Simulation summary

YPd2Al2 (space group I4/mmm) | r2SCAN | colour CIELAB (L*): 87 | colour CIELAB (a*): -2 | colour CIELAB (b*): 26 | colour CIELAB (C*): 26
La4RhAu3 (space group No. 25) | r2SCAN | colour CIELAB (L*): 76 | colour CIELAB (a*): 2 | colour CIELAB (b*): 6 | colour CIELAB (C*): 6
BaPd4Si12 (space group No. 204) | r2SCAN | colour CIELAB (L*): 79 | colour CIELAB (a*): 0.00 | colour CIELAB (b*): 0.00 | colour CIELAB (C*): 0.00
Tm5Ge3C (space group No. 193) | r2SCAN | colour CIELAB (L*): 71 | colour CIELAB (a*): -1 | colour CIELAB (b*): -4 | colour CIELAB (C*): 5
Ca3ScSn12 (space group P4/mmm) | r2SCAN | colour CIELAB (L*): 92 | colour CIELAB (a*): -1 | colour CIELAB (b*): 3 | colour CIELAB (C*): 3
Ni (nickel) (space group No. 139) | r2SCAN | colour CIELAB (L*): 85 | colour CIELAB (a*): 2 | colour CIELAB (b*): -3 | colour CIELAB (C*): 3
ScPtAs (space group F-43m) | r2SCAN | colour CIELAB (L*): 73 | colour CIELAB (a*): -1 | colour CIELAB (b*): -1 | colour CIELAB (C*): 1
Y5Pt2Ge5 (space group No. 12) | r2SCAN | colour CIELAB (L*): 73 | colour CIELAB (a*): 4 | colour CIELAB (b*): 2 | colour CIELAB (C*): 4
NiPd4Zn3 (space group No. 123) | r2SCAN | colour CIELAB (L*): 81 | colour CIELAB (a*): -1 | colour CIELAB (b*): 2 | colour CIELAB (C*): 2
Hf2MoGa5 (space group No. 139) | r2SCAN | colour CIELAB (L*): 79 | colour CIELAB (a*): 1 | colour CIELAB (b*): 3 | colour CIELAB (C*): 3
Y2HfN3 (space group No. 71) | r2SCAN | colour CIELAB (L*): 42 | colour CIELAB (a*): 63 | colour CIELAB (b*): -3 | colour CIELAB (C*): 63
In2GaSe4 (space group No. 121) | r2SCAN+rVV10 | colour CIELAB (L*): 53 | colour CIELAB (a*): -1 | colour CIELAB (b*): -6 | colour CIELAB (C*): 6
Y4Ni3Ga16 (space group No. 123) | r2SCAN | colour CIELAB (L*): 83 | colour CIELAB (a*): -1 | colour CIELAB (b*): -1 | colour CIELAB (C*): 1
Sc3AuC (space group I4/mcm) | r2SCAN | colour CIELAB (L*): 72 | colour CIELAB (a*): -6 | colour CIELAB (b*): -1 | colour CIELAB (C*): 6
HfNi4Al3 (space group No. 166) | r2SCAN | colour CIELAB (L*): 74 | colour CIELAB (a*): 2 | colour CIELAB (b*): 3 | colour CIELAB (C*): 3
Hg4CdF12 (space group No. 139) | r2SCAN | colour CIELAB (L*): 32 | colour CIELAB (a*): -17 | colour CIELAB (b*): 11 | colour CIELAB (C*): 20